r2SCAN meta-GGA gives SrPt2P [No. 180] a real part of the dielectric function at 633 nm of 4.6 and a dielectric loss factor ε″ at 633 nm wavelength of 19.

r2SCAN meta-GGA predicts that Ni2GaGe [P21] has a real part of the dielectric function at 633 nm of -0.37 and a dielectric loss factor ε″ at 633 nm wavelength of 25.

r2SCAN meta-GGA predicts that YbAu [No. 62] has a real part of the dielectric function at 633 nm of -11 and a dielectric loss factor ε″ at 633 nm wavelength of 12.

r2SCAN meta-GGA gives VW4Al [C2/m] a real part of the dielectric function at 633 nm of 8.8 and a dielectric loss factor ε″ at 633 nm wavelength of 29.

r2SCAN meta-GGA predicts that ordered CaMg0.8Zn0.2 [No. 123] has a real part of the dielectric function at 633 nm of -6.6 and a dielectric loss factor ε″ at 633 nm wavelength of 10.

r2SCAN meta-GGA predicts that Ta5Ir4Pd [P4/mmm] has a real part of the dielectric function at 633 nm of 7.4 and a dielectric loss factor ε″ at 633 nm wavelength of 15.

r2SCAN meta-GGA predicts that Y3MgAg2 [No. 123] has a real part of the dielectric function at 633 nm of -3.4 and a dielectric loss factor ε″ at 633 nm wavelength of 12.

r2SCAN meta-GGA gives half-Heusler UPtSn a real part of the dielectric function at 633 nm of 8.3 and a dielectric loss factor ε″ at 633 nm wavelength of 20.

r2SCAN meta-GGA predicts that ScTi3Ru4 [No. 47] has a real part of the dielectric function at 633 nm of 17 and a dielectric loss factor ε″ at 633 nm wavelength of 36.

r2SCAN+rVV10 predicts that BaAu2Bi2 [No. 139] has a real part of the dielectric function at 633 nm of -0.04 and a dielectric loss factor ε″ at 633 nm wavelength of 14.

r2SCAN meta-GGA gives Sc2Pt4SnSi [No. 38] a real part of the dielectric function at 633 nm of 7.6 and a dielectric loss factor ε″ at 633 nm wavelength of 20.

r2SCAN meta-GGA gives La2RhIn8 [P4/mmm] a real part of the dielectric function at 633 nm of -10 and a dielectric loss factor ε″ at 633 nm wavelength of 27.

r2SCAN meta-GGA gives LiSn2SeS3 [No. 166] a real part of the dielectric function at 633 nm of 7.3 and a dielectric loss factor ε″ at 633 nm wavelength of 0.18.

r2SCAN meta-GGA gives Sc3Rh2 [P4/mmm] a real part of the dielectric function at 633 nm of -3.7 and a dielectric loss factor ε″ at 633 nm wavelength of 12.

r2SCAN meta-GGA predicts that LaPd4Al [No. 65] has a real part of the dielectric function at 633 nm of -5.3 and a dielectric loss factor ε″ at 633 nm wavelength of 18.

r2SCAN meta-GGA gives VMnP [P-62m] a real part of the dielectric function at 633 nm of -2.3 and a dielectric loss factor ε″ at 633 nm wavelength of 26.